H-covered Al(110) at a coverage of 17.8 H atoms/nm², starting from the clean surface, reaction H(g) → H(surface), 0.90 nm² supercell | RPBE//r2SCAN+rVV10 (remark: r2SCAN+rVV10 missed its lab check; a rebuilt layer, which a real surface needn't reach) | average reaction energy from zero to this coverage: -2.15 eV
initially bare monoclinic HfO2(-111), after replacing 6.9 O per nm² by 2 Cl each, reaction O(surface) + 2 HCl(g) → 2 Cl(surface) + H2O(g), 1.31 nm² cell | r2SCAN+rVV10 (remark: not checked against measurements; a rebuilt layer, which a real surface needn't reach) | average reaction energy from zero to this coverage: -0.80 eV | ΔE$_r$ averaged over the coverage interval starting at 5.3 nm⁻² and ending at this coverage: 0.29 eV
F-covered Cu(110) at a coverage of 16.7 F atoms/nm², starting from the clean surface, reaction F(g) → F(surface), 0.72 nm² supercell | RPBE//r2SCAN+rVV10 (remark: r2SCAN+rVV10 missed its lab check; a rebuilt layer, which a real surface needn't reach) | average reaction energy from zero to this coverage: -3.32 eV
Si(100)-(2×1), with one H on each dimer atom, after replacing 6.8 H per nm² by I, reaction H(surface) + 1/2 I2(g) → I(surface) + 1/2 H2(g), 1.18 nm² cell | HSE06//r2SCAN+rVV10 (remark: r2SCAN+rVV10 missed its lab check on metals) | average reaction energy from zero to this coverage: -0.58 eV
rearranged form of bare β-Si3N4(0001), after replacing 2 N by 3 O at 0.7 places per nm², reaction 2 N(surface) + 3 H2O(g) → 3 O(surface) + 2 NH3(g), 1.50 nm² supercell | r2SCAN+rVV10 (remark: not checked against measurements; its edge-sharing tetrahedra may be unusually reactive) | average reaction energy from zero to this coverage: -4.78 eV